{"formula": "trigonal Ge₅Si₅C₂", "sg": "P3m1", "xc": "WC", "theoretical HOMO-LUMO gap [eV]": 0.000}